Computed values

1. rhombohedral Rh4FeSi2 [R-3m, #166], (10-11) surface plane, slab thickness = 10.4 Å: r²SCAN electronic density of states near the Fermi level (within about 0.2 eV) 0.424 states/eV per atom, spin polarization near EF -10.66 %, largest on-site spin moment 3.345 μ_B
2. Sn2HfS3Se3, neutral tin antisite on the selenium site (next to 2 Hf and 1 Sn) in a sheet, simulation box of 27 atoms: TM calculated widest DOS gap near the Fermi level EF 0.636 eV, calculated energy of the lowest unoccupied state relative to the highest occupied state 0.091 eV
3. tetragonal Rh8Ti [I4/mmm, #139], (110) surface plane, slab thickness = 5.7 Å: N12 electronic density of states near the Fermi level (within about 0.2 eV) 1.511 states/eV per atom
4. hexagonal Co9Fe [P-6m2, #187]: GGA-PBEsol incompressibility 230 GPa
5. CsNa2F3 [Immm], (010) surface, 11.4 Å film: HSE VBM depth below vacuum 7.40 eV
6. monoclinic MgCa2Li4Si2N6 [C2/m, #12], bismuth-for-silicon substitution, 1-in-4 replacement: GW (G₀W₀@HSE06) calculated energy of the lowest unoccupied state relative to the highest occupied state 2.041 eV
7. monoclinic Al4CuCo3 [P2/m, #10], (110) surface plane, slab thickness = 6.9 Å: GGA-PBEsol calculated VBM–CBM gap 0.00 eV
8. orthorhombic CuK2Br3 [Pnma, #62], neutral potassium vacancy defect (7-fold site), 48-atom host supercell, chemical potentials taken from the elemental phases: optB88-vdW (remark: doubtful: it includes the strain energy of another functional's geometry) E_form 3.96 eV